Simulation summary

| formula | space group | system | method | remark | E − E(C2/m) [meV atom⁻¹] |
|---|---|---|---|---|---|
| SbSe2 | Pa-3, cubic | - | PET-OMAD-S (machine-learned potential) | doubtful: it includes the strain energy of another functional's geometry | 204.8 |
| C | Ia-3, cubic | - | MS2 | doubtful: it includes the strain energy of another functional's geometry | 526.0 |
| AsSb | Fm-3m, cubic | - | MACE-MPA-0 (machine-learned potential) | doubtful: it includes the strain energy of another functional's geometry | 31.01 |
| CaCu2Sn2 | Cmcm, orthorhombic | - | DFT (LDA) | doubtful: it includes the strain energy of another functional's geometry | 45.27 |
| BiI | F-43m | - | DFT-r2SCAN | doubtful: it includes the strain energy of another functional's geometry | 1009 |
| CuS | P63mc, hexagonal | - | rSCAN | doubtful: it includes the strain energy of another functional's geometry | -65.60 |
| YO2 | Fm-3m, cubic | - | TPSS | doubtful: it includes the strain energy of another functional's geometry | 299.2 |
| LaO2 | P42/mnm | - | RPA@r2SCAN | doubtful: a missing or small moment may come from starting with too little spin, or none | 530.4 |
| NbAs2 | C2/m | started as C2 | revTPSS | doubtful: it includes the strain energy of another functional's geometry | -0.01 |
| GeO2 | I41/amd | - | rigid-ion Morse (force field) | - | -84.59 |
| Cu2Te | P21/c, monoclinic | - | vdW-DF3-opt2 | - | 60.74 |
| Gd2O3 | P-4m2, tetragonal | - | rigid-ion Morse (force field) | - | 312.9 |
| Sc2O3 | R-3c, rhombohedral | - | DFT-PBEsol | - | -41.39 |
| Nb3Cr | Immm | - | RPA@r2SCAN | - | -3.82 |
| SiS2 | Pa-3, cubic | - | r2SCAN+D3(BJ) | - | 292.8 |
| fluorite-type SiO2 | - | - | non-SCC DFTB (tight binding) | - | 1384 |
| CrAs2 | Cmc21, orthorhombic | - | DFT-PBEsol | - | 51.76 |
| AlMo | I41/amd, tetragonal | - | RPA@r2SCAN | - | -54.26 |
| CuAsSe4 | I41md, tetragonal | - | MS-B86bl | doubtful: it includes the strain energy of another functional's geometry | 151.0 |